DFT results

r²SCAN molecular dynamics run on clean Mo(110) surface after addition of 1.2 N/nm², recoil ejection of MoN from the surface, kick along the outward normal to the group MoN as a whole with ligands that it shared with its neighbours, which has 10 Mo-Mo and 3 N-Mo bonds to the surface and whose Mo lies 1.10 Å below the highest atom, 0.84 nm² cell at 0 K, one trajectory after a recoil of 9.319 eV, the departing fragment being the kicked atoms with any ligands that hung on them, less any that have broken away finished: maximum decelerating force on the outgoing fragment = 6.33 eV/Å, height of the departing fragment above its starting position at the greatest restoring force = 0.63 Å